Computed values

## monoclinic zirconia, substitutional Ru impurity at the Zr site (Ru_{Zr}), charge -1, spin 1/2, about C1 symmetry, nucleus: Zr with 7 O at 2.05 to 2.27 Å, 3.17 Å from the atom with the most spin
HSE06 results
remark: hardly checked against measurements for such a metal; the isotropic part is numerically unsure by about 3 MHz; the isotropic part lacks core polarization
isotropic ⁹¹Zr HFCC: -12.0 MHz